{"compound": "ordered InP₀.₅As₀.₅", "space_group": "P4̄m2", "system": "uniaxial [001] strain of +2%", "method": "DFT-PBEsol", "mean ε_trans [%]": -0.660}